hexagonal Co2Ge (P63/mmc): theory against experiment

Density. Calculations give 9.121 g/cm³ with PBE, 9.16 g/cm³ with r2SCAN, 9.506 g/cm³ with PBEsol and 9.27 g/cm³ with r²SCAN+rVV10. Measurements give 8.91 g/cm³ (hexagonal, theoretical).